When substitutional Cu on the Au site (CuAu) (11-fold site) in In2Au2Co (P3m1, no. 156) (1 in 12) is calculated with HSE06, the density of states within about 0.4 eV of the Fermi level is 0.239 states/eV per atom, the spin polarisation near the Fermi level is -17.01 %, the net spin moment of the cell is 11.73 μB and the largest spin moment on one atom is 2.047 μB.